Computed values

DFT (r2SCAN) run on AlGa2Ho4Si2 [C2/m, no. 12] finished: formation energy = -0.77 eV/atom
DFT (r2SCAN) run on NbSr [Pbcm, no. 57] finished: density = 4.15 g/cm³, energy above competing phases = 45 meV/atom, cohesive energy = 4.07 eV/atom, states at Fermi level = 0.94 per eV per atom